According to HSE06, interstitial Si near the interface of SiO2 on Si(001) (model 3) (2.3 Å into the amorphous SiO2 from interface 1, bonded to 2 O + 2 Si at charge +2, bonded to 3 Si at charge -2) (remark: one site in one model; one charge is only metastable; includes a wider rearrangement of the stack; the defect moves or rebonds away from this site; not converged with the cell's size; its depth differs with its charge; this method missed its lab check; includes rebonding) has a vertical level above valence band of Si (charge +1 to 0) of 0.80 eV, a relaxation energy after the vertical transition (charge +1 to 0) of 2.41 eV and a mass-weighted displacement ΔQ between the charge states (+1/0) of 13.2 amu^½ Å.
According to HSE06, an O vacancy near the interface of HfO2/SiO2 on Si(001) (2.8 Å into the amorphous HfO2 from interface 3, the second interface of SiO2 with HfO2, at a site bonded to 4 Hf) (remark: one site in one model; one charge is only metastable; the defect moves or rebonds away from this site; a nearby site is lower; a lower state of another sort isn't counted; a lower structure may be missing; this method missed its lab check; includes rebonding) has a vertical level above valence band of Si (charge +2 to +1) of 2.06 eV and a mass-weighted displacement ΔQ between the charge states (+2/+1) of 16.4 amu^½ Å.
According to HSE06, a Si vacancy defect near the (001) Si/Si3N4 interface (5.4 Å from interface 1 into the Si, bonded to 4 Si atoms) (remark: one site in one model; this method missed its lab check) has a vertical level above valence band of Si (charge 0 to -1) of 1.22 eV, a relaxation energy after the vertical transition (charge 0 to -1) of 0.26 eV, a vertical level above valence band of Si (charge -1 to 0) of 0.70 eV, a relaxation energy after the vertical transition (charge -1 to 0) of 0.26 eV and a mass-weighted displacement ΔQ between the charge states (0/-1) of 2.9 amu^½ Å.